First-principles data

According to HSE06 on r2SCAN geometries, cleavage along a (111) plane decorated with H interstitials in cubic germanium (#227) (hydrogen sheet concentration 3.58/nm², equivalent to 1 in every 2 primitive planar cells, neutral supercell, split at an interlayer distance of 2.46 Å) (remark: not checked against measurements; less certain, as the guest may lift the face's reconstruction) has a change in relaxed ideal work of fracture per H atom (energy at the new surface minus that in the bulk, negative if embrittling) of -2.47 eV, a relative change in relaxed cleavage energy compared with the pristine crystal of -59.4 % and an ideal work of separation to form two relaxed surfaces of 0.968 J m-2.
According to r2SCAN on rescaled PBEsol geometries, cleavage along a (0001) plane decorated with H interstitials in hexagonal cobalt (#194) (H coverage of the plane 19.12 atoms nm⁻² or 1 per primitive 1×1 cell, no net cell charge, cleavage through a 1.98 Å interlayer gap) has a change in relaxed ideal work of fracture per H atom (energy at the new surface minus that in the bulk, negative if embrittling) of -0.56 eV and a relative change in relaxed cleavage energy compared with the pristine crystal of -38.5 %.
At the r2SCAN meta-GGA level, cleavage along a (110) plane decorated with H interstitials in cubic molybdenum (#229) (hydrogen sheet concentration 3.56/nm², equivalent to 1 in every 4 primitive planar cells, neutral supercell, split at an interlayer distance of 2.23 Å) shows a change in relaxed ideal work of fracture per H atom (energy at the new surface minus that in the bulk, negative if embrittling) of -1.40 eV and a relative change in relaxed cleavage energy compared with the pristine crystal of -13.1 %.
At the PBEsol on rescaled r2SCAN geometries level, cleavage through a sheet of interstitial H in the (111) plane of Cu (Fm-3m) (18.09 H per nm² or 1 per primitive cell of the plane, neutral cell, cut between atomic planes 2.06 Å apart) shows a change in relaxed ideal work of fracture per H atom (energy at the new surface minus that in the bulk, negative if embrittling) of -0.57 eV and a relative change in relaxed cleavage energy compared with the pristine crystal of -50.8 %.